compound	symmetry	case	functional	remark	result
hexagonal GaN	-	Li_Ga-F_i complex, N↑ − N↓ equivalent to 1 μB at q = 0 and 0 μB at q = -1	HSE06 + one-dimensional multiphonon theory	the same atoms are lower as another defect; from an extrapolated curve; near or past the s-wave limit, so it only shows fast capture; such values missed their lab check badly, and real capture can be far faster	direct nonradiative multiphonon hole capture cross section at room temperature, initial charge state -1 8.2e-14 cm²; direct nonradiative multiphonon hole capture cross section at T = 150 K, initial charge state -1 1.2e-13 cm²; direct nonradiative multiphonon hole capture cross section at T = 450 K, initial charge state -1 7.2e-14 cm²; hole trapping coefficient at room temperature via direct multiphonon emission, trap charge state -1 prior to capture 8.2e-07 cm³/s; apparent activation energy E_σ for hole capture at charge -1, from the cross-section near 300 K -0.01 eV
ZnO (space group P63mc) with 1.39% Ti occupancy of the Zn sites (5.9×10²⁰ Ti atoms per cm³)	-	neutral dopants in a periodic supercell, undoped r2SCAN lattice parameters, without SOC	DFT (r2SCAN)	not checked against measurements	E_F relative to the CB edge (undoped host, equal number of excess electrons, jellium countercharge) 1.222 eV
TiB2	P6/mmm	vanadium dopant on a Ti site	DFT (r2SCAN)	-	V Bader charge 1.31 e; μ(V) 0 Bohr magnetons; defect relaxation volume -2.2 Å^3; shortest V-B interatomic distance 2.36 angstrom; shortest V-Ti interatomic distance 3.02 angstrom
vacancy on the Ga site near the interface of SiO2 on both polar surfaces of Al0.25Ga0.75N	-	5.8 Å into the Al0.25Ga0.75N from interface 1, the metal face, (0001), of Al0.25Ga0.75N against SiO2, at a site bonded to 4 N, Fermi level at the VBM of Al0.25Ga0.75N, against α-Ga	HISS	one site in one model; a hybrid's energy for a metal is a doubtful reference; not checked against measurements	formation energy, charge state 0 7.89 eV; formation energy, charge state -1 9.81 eV
reaction Ni(dmap)2* → Ni(dmap)* + dmap* on Al/Ni-terminated NiAl(110) precovered with 7.3 CH3 per nm²	-	1.64 nm² cell, dmap: 1-dimethylamino-2-propoxide	optB88-vdW//rev-vdW-DF2	the same calculation in rev-vdW-DF2 missed its lab check on clean surfaces' barriers; the clean surface was searched harder than the layer; only an estimate, as no saddle converged; it binds differently on the clean surface; DFT didn't follow the whole path; the clean surface's value is doubtful	transition-state energy relative to that on the clean surface, both referenced to the gas phase 2.53 eV
ClF3 on clean β-Si3N4(0001)	-	coverage 0.67 per nm², reacted: split into Cl (on N) and 3 × F (on Si), 3 Cl-F bonds opened	r²SCAN+rVV10	not checked against measurements; the surface is metastable, as it has a lower form	E_ads for reactive adsorption from the gas phase (negative if exothermic) -12.82 eV
clean Mo(110)	-	band of the C-H stretch of CH3 bonded to three Mo (one mode per cell) at the reacting site after the step AlMe2(OiPr) → AlMe(OiPr)* + Me*, slab model with a cell area of 1.1 nm²	r²SCAN+rVV10	such values missed their lab check in r2SCAN+rVV10; the product may have lower forms	harmonic frequency 2883 cm^-1; fundamental frequency in the Morse oscillator model 2740 cm^-1; harmonic band position after H → D exchange 2122 cm^-1
Ti2CN	I41/amd	Bi_C, ordered alloy	PBEsol on r²SCAN geometries	not checked against measurements	solution energy of Bi relative to bulk Bi and diamond 9.92 eV